{"compound": "beta-cristobalite silicon(IV) oxide", "space_group": "I4̄2d", "system": "(110)-oriented surface, 5.3 Å slab", "method": "rigid-ion Morse (force field)", "remark": "doubtful", "surface energy [J/m²]": 2.0, "experiment": "SiO2 (phase not stated): mean surface energy = 0.307 J/m² (silica)"}
{"compound": "CSi₃", "space_group": "R3m", "system": "(112̄0)-oriented surface, 4.9 Å slab", "method": "PBEsol", "surface energy [J/m²]": 1.2}
{"compound": "C49-titanium disilicide", "system": "(001)-oriented surface, 5.3 Å slab", "method": "PET-MAD-S 1.6 (machine-learned potential)", "surface energy [J/m²]": 1.9}
{"compound": "antiferrodistortive strontium titanium oxide", "system": "(100)-oriented surface, 11.0 Å slab", "method": "PET-OMAD-S (machine-learned potential)", "surface energy [J/m²]": 1.0}
{"compound": "dicopper tin trisulfide", "space_group": "Cc", "system": "(010)-oriented surface, 11.4 Å slab", "method": "r2SCAN", "remark": "doubtful: it includes the strain energy of another functional's geometry", "surface energy [J/m²]": 0.5}
{"compound": "monoclinic copper difluoride", "system": "(010)-oriented surface, 9.3 Å slab", "method": "PBEsol", "surface energy [J/m²]": 0.5}
{"compound": "Li₂TaNbN₄", "space_group": "C2/m", "system": "(010)-oriented surface, 6.1 Å slab", "method": "MACE-MPA-0 (machine-learned potential)", "surface energy [J/m²]": 1.5}
{"compound": "MoP", "space_group": "P63/mmc", "system": "(11-20) surface, 6.4 Å film", "method": "r2SCAN", "remark": "doubtful: it includes the strain energy of another functional's geometry", "surface energy [J/m²]": 2.2}
{"compound": "hexagonal GdH₃O₃", "system": "(0001)-oriented surface, 9.1 Å slab", "method": "PBE", "surface energy [J/m²]": 0.5}
{"compound": "B2 cobalt monosilicide", "system": "(110)-oriented surface, 9.7 Å slab", "method": "vdW-DF", "remark": "doubtful: it includes the strain energy of another functional's geometry", "surface energy [J/m²]": 0.5}
{"compound": "Nb₅Te₄", "space_group": "I4/m", "system": "(001)-oriented surface, 5.5 Å slab", "method": "LDA", "remark": "doubtful: it includes the strain energy of another functional's geometry", "surface energy [J/m²]": 1.3}
{"compound": "CdZn₂Se₃", "space_group": "P6₃mc", "system": "(101̄0)-oriented surface, 3.5 Å slab", "method": "r2SCAN", "surface energy [J/m²]": 0.3}
{"compound": "In3PAsSb", "space_group": "Cm", "system": "(010) surface, 6.6 Å film", "method": "PBE", "surface energy [J/m²]": 0.5}
{"compound": "AgCu₂Al₃", "space_group": "P2/m", "system": "(110)-oriented surface, 7.1 Å slab", "method": "r2SCAN", "surface energy [J/m²]": 0.8}
{"compound": "MgCuZnO₃", "space_group": "P3m1", "system": "(112̄0)-oriented surface, 8.0 Å slab", "method": "PET-OMat-S (machine-learned potential)", "surface energy [J/m²]": 0.9}
{"compound": "TaNbN2", "space_group": "P-6m2", "system": "(11-20) surface, 8.9 Å film", "method": "PBE", "remark": "doubtful: it includes the strain energy of another functional's geometry", "surface energy [J/m²]": 2.6}